First-principles data

Within r2SCAN shifted to the HSE06 gap, Ag2NbV2S6 (P-1, triclinic) is found to have a zero-frequency electronic refractive index of 3.74, an electronic dielectric constant of 14.0, an index of refraction at 589 nm of 2.10, a Δn (long-wavelength limit) of 0.697, an optical anisotropy Δn (589 nm) of 1.251 and an E_onset (direct absorption, α = 1/μm) of 0.97 eV.

C18H32N4O4 (P-1) was studied in r2SCAN+rVV10 shifted to the HSE06 gap, where its zero-frequency electronic refractive index equals 1.58, its electronic dielectric constant equals 2.51, its index of refraction at 589 nm equals 1.60, its Δn (long-wavelength limit) equals 0.137, its optical anisotropy Δn (589 nm) equals 0.146 and its ν_d equals 56.

Within r2SCAN shifted to the HSE06 gap, AgCuCd2F8 (P-1, triclinic) is found to have a zero-frequency electronic refractive index of 1.65, an electronic dielectric constant of 2.71, an index of refraction at 589 nm of 1.68, a Δn (long-wavelength limit) of 0.156, an optical anisotropy Δn (589 nm) of 0.181 and a ν_d of 25.

Within r2SCAN+U shifted to the HSE06 gap, BaSr3Mn4O12 (P-6m2) is found to have a zero-frequency electronic refractive index of 2.30, an electronic dielectric constant of 5.27, an index of refraction at 589 nm of 2.42, a Δn (long-wavelength limit) of 0.134, an optical anisotropy Δn (589 nm) of 0.164 and a ν_d of 14.

Na3Tl3CrBr8 (C2/m, monoclinic) was studied in r2SCAN+U+rVV10 shifted to the HSE06 gap, where its zero-frequency electronic refractive index equals 1.85, its electronic dielectric constant equals 3.44, its index of refraction at 589 nm equals 1.90, its Δn (long-wavelength limit) equals 0.085, its optical anisotropy Δn (589 nm) equals 0.092 and its ν_d equals 25.

Within r2SCAN shifted to the HSE06 gap, Lu3NbO7 (P-1, triclinic) is found to have a zero-frequency electronic refractive index of 2.07, an electronic dielectric constant of 4.31, an index of refraction at 589 nm of 2.12, a Δn (long-wavelength limit) of 0.069, an optical anisotropy Δn (589 nm) of 0.076 and a ν_d of 33.

Ca3Co2Si4O14 (Cm, monoclinic) was studied in r2SCAN+U shifted to the HSE06 gap, where its zero-frequency electronic refractive index equals 1.71, its electronic dielectric constant equals 2.92, its index of refraction at 589 nm equals 1.75, its Δn (long-wavelength limit) equals 0.061, its optical anisotropy Δn (589 nm) equals 0.078 and its ν_d equals 21.

TlCoHfS3 (P21/m, monoclinic) was studied in r2SCAN shifted to the HSE06 gap, where its zero-frequency electronic refractive index equals 2.92, its electronic dielectric constant equals 8.51, its index of refraction at 589 nm equals 3.12, its Δn (long-wavelength limit) equals 0.375, its optical anisotropy Δn (589 nm) equals 0.353 and its E_onset (direct absorption, α = 1/μm) equals 1.41 eV.

K2TlUS4 (P2/m) was studied in r2SCAN+rVV10 shifted to the HSE06 gap, where its zero-frequency electronic refractive index equals 2.37, its electronic dielectric constant equals 5.63, its index of refraction at 589 nm equals 2.59, its Δn (long-wavelength limit) equals 0.386, its optical anisotropy Δn (589 nm) equals 0.578 and its E_onset (direct absorption, α = 1/μm) equals 1.86 eV.

Within r2SCAN+U shifted to the HSE06 gap, LaMo2F11 (Ibam, orthorhombic) is found to have a zero-frequency electronic refractive index of 1.62, an electronic dielectric constant of 2.64, an index of refraction at 589 nm of 1.65, a Δn (long-wavelength limit) of 0.015, an optical anisotropy Δn (589 nm) of 0.018 and a ν_d of 35.

SrZnPoO (P63mc, hexagonal) was studied in r2SCAN shifted to the HSE06 gap + SOC, where its zero-frequency electronic refractive index equals 2.63, its electronic dielectric constant equals 6.90, its index of refraction at 589 nm equals 2.73, its Δn (long-wavelength limit) equals 0.402, its optical anisotropy Δn (589 nm) equals 0.283 and its E_onset (direct absorption, α = 1/μm) equals 1.00 eV.

GdHIF (R-3m) was studied in r2SCAN+rVV10 shifted to the HSE06 gap, where its zero-frequency electronic refractive index equals 2.07, its electronic dielectric constant equals 4.27, its index of refraction at 589 nm equals 2.12, its Δn (long-wavelength limit) equals 0.041, its optical anisotropy Δn (589 nm) equals 0.046 and its ν_d equals 30.

Within r2SCAN shifted to the HSE06 gap, TlBa2BiO6 (C2/m, monoclinic) is found to have a zero-frequency electronic refractive index of 2.56, an electronic dielectric constant of 6.53, an index of refraction at 589 nm of 2.37, a Δn (long-wavelength limit) of 0.061, an optical anisotropy Δn (589 nm) of 0.080 and an E_onset (direct absorption, α = 1/μm) of 1.16 eV.

Within r2SCAN shifted to the HSE06 gap, KTbO2 (R-3m, rhombohedral) is found to have a zero-frequency electronic refractive index of 1.81, an electronic dielectric constant of 3.29, an index of refraction at 589 nm of 1.84, a Δn (long-wavelength limit) of 0.077, an optical anisotropy Δn (589 nm) of 0.083 and a ν_d of 41.

Within r2SCAN shifted to the HSE06 gap, Cs3Rb3MgF8 (R-3m) is found to have a zero-frequency electronic refractive index of 1.44, an electronic dielectric constant of 2.08, an index of refraction at 589 nm of 1.45, a Δn (long-wavelength limit) of 0.001, an optical anisotropy Δn (589 nm) of 0.001 and a ν_d of 84.

Within r2SCAN shifted to the HSE06 gap, Rb3KZn2Pb2 (Pm, monoclinic) is found to have a zero-frequency electronic refractive index of 3.40, an electronic dielectric constant of 11.6, an index of refraction at 589 nm of 4.14, a Δn (long-wavelength limit) of 0.711, an optical anisotropy Δn (589 nm) of 2.552 and an E_onset (direct absorption, α = 1/μm) of 0.83 eV.